First-principles data

Y2CoVN4 in C2/m / r2SCAN meta-GGA / calculated band gap 0.0 eV
Co3Ni4H3 in R-3m / r2SCAN meta-GGA / calculated band gap 0.0 eV
AlNbMoO7 in P21/c / r2SCAN+rVV10 / calculated band gap 3.1 eV
CaCuN in P42/mmc / r2SCAN meta-GGA / calculated band gap 0.5 eV
CaBi2SnO8 in C2/m / HSE06 hybrid DFT / calculated band gap 1.2 eV
V2Mo in I4/mmm / r2SCAN meta-GGA / calculated band gap 0.0 eV
Ba6MgF14 in R-3 / HSE06 hybrid DFT / calculated band gap 8.4 eV
NiAl2O5 in C2/m / r2SCAN+U / calculated band gap 1.6 eV
CaSi2P2O2 in Fdd2 / HSE06 hybrid DFT / calculated band gap 2.9 eV
MgTa2Mn in P4/mmm / r2SCAN meta-GGA / calculated band gap 0.0 eV
YCoO3 in Cc / HSE06 hybrid DFT / calculated band gap 2.4 eV
FeRuO4 in P21212 / HSE06 hybrid DFT / calculated band gap 1.5 eV
Ca5Nb3O12 in P21/c / r2SCAN meta-GGA / calculated band gap 0.5 eV
FePd6Au in Fm-3m / r2SCAN meta-GGA / calculated band gap 0.0 eV
Cu2ZnNiO5 in Cmmm / r2SCAN+U / calculated band gap 0.0 eV
NiTa2O6 in P42/mnm / r2SCAN+U / calculated band gap 3.4 eV